First-principles data

At the PET-OMat-S (machine-learned potential) level, Fe7Ni in Pmmm shows a G_Hill of 71.13 GPa, a modulus of elasticity (Hill average) of 182.7 GPa, a ν_VRH of 0.284, a speed of sound (longitudinal, polycrystalline) of 5.393 km/s, a v_t (polycrystal) of 2.962 km/s and a θ_D^el of 435.4 K.